crystal & space group & functional & result \\
\hline
Cr$_4$Al$_{13}$Si$_4$ & F-43m & r2SCAN & magnetisation μ$_{0M}$ 0.083 T; spin polarization at the Fermi level -24 % \\
Fe$_2$NiCuN & P4/mmm & r2SCAN & magnetisation μ$_{0M}$ 1.27 T; spin polarization at the Fermi level -63 % \\
La$_4$RuSn$_3$ & Pmm2 & r2SCAN & magnetisation μ$_{0M}$ 0.041 T; spin polarization at the Fermi level -7 % \\
CrNi$_{14}$Ir & Amm2 & r2SCAN & magnetisation μ$_{0M}$ 0.84 T; spin polarization at the Fermi level -57 % \\
TaV$_2$Se$_4$S$_2$ & P3m1 & r²SCAN+rVV10 & magnetisation μ$_{0M}$ 0.043 T; spin polarization at the Fermi level -50 % \\
SrLa$_2$Au & P4mm & r2SCAN & magnetisation μ$_{0M}$ 0.11 T; spin polarization at the Fermi level 4 % \\
CoPt12In3 & P4/mmm & r2SCAN & magnetisation μ$_{0M}$ 0.16 T; spin polarization at the Fermi level 0.0 % \\
KIn2PuI6 & R3 & r²SCAN+U & magnetisation μ$_{0M}$ 0.12 T \\
LiTl2MnBr6 & P21/c & r²SCAN+U+rVV10 & magnetisation μ$_{0M}$ 0.17 T \\
Gd3MoO7 & Pnma & r²SCAN+U & magnetisation μ$_{0M}$ 0.63 T \\
Cs$_6$NpO$_6$ & R-3 & r2SCAN & magnetisation μ$_{0M}$ 0.036 T \\
Zr$_2$Ti$_4$Zn$_3$N$_3$ & C2/c & r2SCAN & magnetisation μ$_{0M}$ 0.058 T; spin polarization at the Fermi level 16 % \\
Hf$_2$MnCu & P4/mmm & r2SCAN & magnetisation μ$_{0M}$ 0.32 T; spin polarization at the Fermi level -32 % \\
Cu$_4$MnSe$_4$ & I-42m & r2SCAN & magnetisation μ$_{0M}$ 0.21 T; spin polarization at the Fermi level 52 % \\
Co$_5$Al & P-62m & r2SCAN & magnetisation μ$_{0M}$ 1.48 T; spin polarization at the Fermi level -47 % \\
K$_4$NaHg$_3$F$_{12}$ & Im-3m & r2SCAN & magnetisation μ$_{0M}$ 0.033 T; spin polarization at the Fermi level -84 % \\
MnTa2Se6 & C2/m & r²SCAN+rVV10 & magnetisation μ$_{0M}$ 0.22 T; spin polarization at the Fermi level 7 % \\
Eu$_2$GeO$_4$(CO$_3$) & P-1 & r2SCAN & magnetisation μ$_{0M}$ 1.01 T \\
monoclinic Cr$_{2}$K$_{2}$S$_{6}$U & C2/m, #12 & r2SCAN & magnetisation μ$_{0M}$ 0.35 T \\
GaMoF6 & R-3 & r²SCAN+U & magnetisation μ$_{0M}$ 0.34 T \\
CrMn6P4 & P-6m2 & r2SCAN & magnetisation μ$_{0M}$ 1.56 T; spin polarization at the Fermi level -12 % \\
Cr$_3$TaS$_8$ & R-3m & r2SCAN & magnetisation μ$_{0M}$ 0.36 T; spin polarization at the Fermi level 84 % \\
Hf$_3$MnPt$_{12}$ & P4/mmm & r2SCAN & magnetisation μ$_{0M}$ 0.22 T; spin polarization at the Fermi level 11 % \\
Ba$_2$NiUO$_6$ & Fm-3m & r²SCAN+U & magnetisation μ$_{0M}$ 0.16 T \\
CrPdAs & P-62m & r2SCAN & magnetisation μ$_{0M}$ 0.79 T; spin polarization at the Fermi level 49 % \\
CoNi$_5$Rh$_2$ & Pbam & r2SCAN & magnetisation μ$_{0M}$ 1.02 T; spin polarization at the Fermi level -68 % \\
CsNiUSe3 & Cmcm & r²SCAN+rVV10 & magnetisation μ$_{0M}$ 0.069 T; spin polarization at the Fermi level 100 % \\
Cs$_5$PdAs$_2$ & P6$_3$/mmc & r²SCAN+rVV10 & magnetisation μ$_{0M}$ 0.036 T; spin polarization at the Fermi level -96 % \\
MoFeNi$_6$ & P4/mmm & r2SCAN & magnetisation μ$_{0M}$ 0.77 T; spin polarization at the Fermi level 31 % \\
TiMnCoRh & F-43m & r2SCAN & magnetisation μ$_{0M}$ 1.07 T; spin polarization at the Fermi level 77 % \\
Sc$_2$CoIn & P4/mmm & r2SCAN & magnetisation μ$_{0M}$ 0.15 T; spin polarization at the Fermi level -9 % \\
Sc6AlSb2 & P-62m & r2SCAN & magnetisation μ$_{0M}$ 0.32 T; spin polarization at the Fermi level -52 % \\